Calculated properties

Within hybrid DFT (HSE06), GaCuBaP2 in Imma is found to have an average volume per atom of 20.8 Å^3/atom.
TaFeB in P-62m was studied in DFT (r2SCAN), where its K_0 equals 264 GPa.